| formula | theory | work of separation [J/m²] | shortest distance across [Å] | interface dipole [eV] |
|---|---|---|---|---|
| Ia3̄ Y₂O₃ (110)/P2₁/m ZrS₃ (001) interface | r²SCAN+rVV10 | 0.49 | 3.00 | -0.15 |